Simulation summary

According to r2SCAN ΔSCF, an In atom (with a share of the trapped electrons; neighbours O at 2.18, 2.22, 2.37, 2.38 and 2.52 Å; nearest metal Ga at 2.72 Å; 3.42 Å from the defect) at an O vacancy holding one H (charge -1; as H on metal; the missing O was bonded to 2 In and 1 Ga; nearest metals Ga at 1.9 Å, In at 2.1 Å, In at 2.3 Å, In at 3.2 Å and Ga at 3.3 Å) in amorphous indium-gallium oxide (2:1 In:Ga) (remark: not checked against measurements; a learned potential made the glass; metals trap two of the electrons, and in HSE06 such forms are almost never as stable as charge +1; without the cell's charged background, about 0.2 eV higher per unit of positive charge) has an E$_{B}$(In 3d) − ⟨E$_{B}$(In 3d, defect-free film)⟩ of -0.25 eV.
At the LAK ΔSCF on r2SCAN geometries level, the nearest metal to an H on metal at an O vacancy holding two H (charge 0) in amorphous indium-gallium oxide (1:1 In:Ga) (remark: not checked against measurements; a learned potential made the glass; some sites include a lasting rearrangement of the glass) shows an avg. ΔBE(In 3d) (7 In sites, vs. mean In BE of the defect-free film) of -0.03 eV, an In 3d CLS (min. of 7 In sites, site BE minus average In BE in the defect-free film) of -0.34 eV, an In 3d chemical shift with respect to the average In 3d binding energy in the defect-free film, highest of 7 sites where that atom is indium of 0.30 eV and a 1σ width of the In 3d core-level shift (CLS) distribution for the 7 sites where that species is In of 0.22 eV.